formula; space group; case; method; result
gold tin antimonide (Au2SnSb); P4/mmm; +1.6% uniaxial strain along [110], other dimensions held; PET-MAD-S 1.6 (machine-learned potential); "strain energy Es 2.415 meV/atom; uniaxial tensile stress (negative in compression) 2.043 GPa"
BeCuGaSe3; Cc; -0.5% biaxial strain in the (001) plane; MACE-MPA-0 (machine-learned potential); "strain energy Es 0.442 meV/atom; mean in-plane stress (negative in compression) -0.685 GPa"
double perovskite NbLa2LiO6; -; +2.4% biaxial strain in the (001) plane; PBEsol; "strain energy Es 6.730 meV/atom; mean in-plane stress (negative in compression) 3.458 GPa"
titanium tin sulfide (TiSn3S8); R-3m; +2% biaxial strain in the (11-20) plane; r²SCAN; "strain energy Es 5.262 meV/atom; mean in-plane stress (negative in compression) 1.909 GPa"